DFT results

- AlZn2CuS4 [Pc]: r2SCAN meta-GGA crystal density 3.82 g cm⁻³, decomposition energy (negative if stable) 6 meV per atom, cohesion energy 3.75 eV per atom
- CaHfB2O6 [R-3]: r2SCAN meta-GGA crystal density 4.98 g cm⁻³, decomposition energy (negative if stable) -4 meV per atom, cohesion energy 6.97 eV per atom
- Ge2P2Se6 [P2_1/c]: r2SCAN+D4 crystal density 4.41 g cm⁻³, decomposition energy (negative if stable) 54 meV per atom; vs measured: Ge2P2Se6 (amorphous): density = 3.9 g/cm³ (glass)
- GdY2Sc3O12 [Cm]: r2SCAN meta-GGA crystal density 4.88 g cm⁻³, decomposition energy (negative if stable) 199 meV per atom, cohesion energy 6.24 eV per atom
- LiKO [P4/nmm]: r2SCAN+rVV10 crystal density 2.71 g cm⁻³, decomposition energy (negative if stable) 8 meV per atom, cohesion energy 3.40 eV per atom
- FeMnO2 [C2/m]: r2SCAN+U crystal density 5.61 g cm⁻³, decomposition energy (negative if stable) 28 meV per atom
- delta-Al3Pd2 [P-3m1]: r2SCAN meta-GGA crystal density 6.14 g cm⁻³, decomposition energy (negative if stable) -43 meV per atom, cohesion energy 4.60 eV per atom, density of states at the Fermi level 0.22 per eV per atom; vs measured: density = 6.132 g/cm³ (X-ray)
- Sr3CaTa2O9 [P21/c]: r2SCAN meta-GGA crystal density 6.52 g cm⁻³, decomposition energy (negative if stable) -41 meV per atom, cohesion energy 6.60 eV per atom
- Sc2CuSbTe2 [P2/m]: r2SCAN+rVV10 crystal density 5.85 g cm⁻³, decomposition energy (negative if stable) 76 meV per atom, cohesion energy 4.37 eV per atom, density of states at the Fermi level 0.09 per eV per atom
- BiMgBaI [P-3m1]: optB88-vdW crystal density 5.13 g cm⁻³, decomposition energy (negative if stable) 43 meV per atom
- NbTeSeI2 [P-1]: r2SCAN+rVV10 crystal density 5.73 g cm⁻³, decomposition energy (negative if stable) 15 meV per atom, cohesion energy 3.56 eV per atom
- Bi2Pd15Ca3 [P-6m2]: r2SCAN meta-GGA crystal density 10.34 g cm⁻³, decomposition energy (negative if stable) 28 meV per atom, cohesion energy 4.04 eV per atom, density of states at the Fermi level 0.51 per eV per atom
- InZnMg2LiO5 [Cm]: r2SCAN meta-GGA crystal density 5.30 g cm⁻³, decomposition energy (negative if stable) 36 meV per atom
- PdBe26S27 [F-43m]: r2SCAN meta-GGA crystal density 2.52 g cm⁻³, decomposition energy (negative if stable) 43 meV per atom, cohesion energy 4.52 eV per atom
- tungstia [R3]: r2SCAN meta-GGA crystal density 5.67 g cm⁻³, decomposition energy (negative if stable) 30 meV per atom, cohesion energy 6.41 eV per atom; vs measured: WO3 (P21/c): density = 7.16 g/cm³ (specific gravity), cohesive energy = 2439.8 kJ/mol (enthalpy of atomisation at 298.15 K)
- TaHfSc5N8 [Immm]: r2SCAN meta-GGA crystal density 6.42 g cm⁻³, decomposition energy (negative if stable) 57 meV per atom, cohesion energy 6.77 eV per atom
- HfZrAuGe3Te [P4/nmm], no spin: r2SCAN+rVV10 crystal density 9.97 g cm⁻³, cohesion energy 5.04 eV per atom, density of states at the Fermi level 0.265 per eV per atom
- TiZr3O8 [I-42m]: DFT (PBEsol) crystal density 5.70 g cm⁻³
- RbGdSiC4N8 [I-4]: r2SCAN+rVV10 crystal density 3.16 g cm⁻³, decomposition energy (negative if stable) 32 meV per atom, cohesion energy 5.91 eV per atom
- B2SO6 [Ibam]: r2SCAN+rVV10 crystal density 2.92 g cm⁻³, decomposition energy (negative if stable) 30 meV per atom, cohesion energy 5.61 eV per atom
- TiCu2As2 [P-3m1]: r2SCAN+rVV10 crystal density 6.86 g cm⁻³, decomposition energy (negative if stable) 18 meV per atom, cohesion energy 4.28 eV per atom, density of states at the Fermi level 0.21 per eV per atom
- Al7FeAg16B8O32 [P1]: r2SCAN meta-GGA crystal density 6.10 g cm⁻³, decomposition energy (negative if stable) 131 meV per atom, cohesion energy 5.11 eV per atom
- Cu2Pd8Mn [C2/m]: r2SCAN meta-GGA crystal density 10.88 g cm⁻³, decomposition energy (negative if stable) 14 meV per atom, cohesion energy 4.16 eV per atom, density of states at the Fermi level 0.82 per eV per atom
- Th2CsAs2P [P-3m1]: r2SCAN+rVV10 crystal density 6.74 g cm⁻³, decomposition energy (negative if stable) 31 meV per atom, cohesion energy 5.16 eV per atom